DFT results

With r2SCAN with the RPA's correction, we obtain for a neutral C vacancy in UHfNb2C4 in P2/m a V_C formation energy (RPA-corrected) of 1.56 eV.
Calculations on a neutral carbon vacancy defect (VC) in ordered Ta0.2Nb0.8C in Immm, no. 71 with r2SCAN with the RPA's correction yield a V_C formation energy (RPA-corrected) of 0.26 eV.
With r2SCAN with the RPA's correction, we obtain for a neutral carbon vacancy defect (VC) in C4 Nb3 Zr1 in R-3m, no. 166 a V_C formation energy (RPA-corrected) of 0.21 eV.